{"formula": "FeCrRhO4", "sg": "Imma", "xc": "r²SCAN+U", "computed least direct gap [eV]": 1.41}